| crystal | system | method | remark | B–C distance (4th nearest C atom) [Å] | bond-stretching force constant k between B and its 4th closest C atom [eV/Å²] |
|---|---|---|---|---|---|
| cubic diamond (C) | B in an interstitial position, uncharged, spin magnetic moment 1 μ_B | DFT-HSE06 | from a small supercell, whose images affect the defect strongly | 1.64 | 9.1 |